An O atom (bonded to 2 In, 1 Ga and 1 Zn at 1.87 to 2.30 Å) in low-density amorphous InGaZnO₄ (4.75 g/cm³) (no defects, quench #2) was studied in HSE06 on r2SCAN geometries (remark: such values missed their lab check; a learned potential made the glass), where its oxygen-17 quadrupolar coupling C_Q equals -2.40 MHz.